Simulation summary

Calculations on tetragonal TiTaC₂ (space group P4/mmm) with r2SCAN yield an elastic Debye temperature of 721.4 K.

With PBE+D3(BJ), we obtain for trigonal MoSSe (space group P3m1) a volume of 18 Å³/atom.

Calculations on RhCu (space group P-6m2) (-1% biaxial strain in the (0001) plane) with revPBE (remark: doubtful) yield a largest spin moment on one atom of 0.209 μB.

Calculations on hexagonal TiMoSe₄ (space group P-6m2) ([0001] axis strained uniaxially by -1%) with PBE+D3(BJ) (remark: doubtful) yield a density of states within about 0.2 eV of the Fermi level of 0.234 states/eV per atom.

With PBE, we obtain for rhombohedral Ni₃CuAl₄ (space group R-3m) (-2% isotropic strain within the (0001) plane) a density of states within about 0.2 eV of the Fermi level of 0.331 states/eV per atom.

With MACE-MPA-0 (machine-learned potential), we obtain for hexagonal Mn₃Sn (space group P6₃/mmc) (-1% isotropic strain within the (0001) plane) an energy relative to the unstrained cell of 1.892 meV/atom and a mean in-plane stress, positive in tension of -2.334 GPa.

Calculations on rhombohedral ZrSiC₂ (space group R3m) with vdW-DF (remark: doubtful: it includes the strain energy of another functional's geometry) yield a formation energy of -0.1 eV/atom.

Calculations on trigonal ordered In₀.₅Ga₀.₅P₀.₅As₀.₅ (space group P3m1) (+0.5% isotropic strain within the (11-20) plane) with PBE0@PBE yield a computed smallest direct gap of 1.671 eV.

With PBE+D3(BJ), we obtain for monoclinic ordered W₀.₅Mo₀.₅SSe (space group Cm) (+1% isotropic strain within the (100) plane) a longest distance from Mo to its first shell of neighbours of 2.536 Å and a strain normal to the (100) plane of -0.367 %.

With SCAN, we obtain for monoclinic ordered W₀.₅Mo₀.₅S₀.₇₅Se₁.₂₅ (space group Pm) a computed band gap of 0.9 eV.

Calculations on NbMoS4 (space group Pm) with GFN1-xTB (tight binding) yield a density of states within about 0.2 eV of the Fermi level of 0.786 states/eV per atom.

With r2SCAN, we obtain for orthorhombic BiFe₃O₆ (space group Cmcm) a largest spin moment on one atom of 3.950 μB.

Calculations on tetragonal ordered In₀.₂₅Ga₀.₂₅Al₀.₅N (space group P-42m) ([001] axis strained uniaxially by +1.6%) with PBEsol yield a mean transverse strain of -0.567 %.

With LDA+SOC, we obtain for hexagonal Be₃Mg (space group P-6m2) a density of states within about 0.2 eV of the Fermi level of 0.138 states/eV per atom.

Calculations on trigonal ScAl₂N₃ (space group P3m1) with PBEsol yield a volume of 12 Å³/atom.

With PBEsol, we obtain for orthorhombic titanium monosilicide (space group Cmmm) a density of states within about 0.2 eV of the Fermi level of 0.570 states/eV per atom and a mean Fermi velocity of 4.438 10⁵ m/s.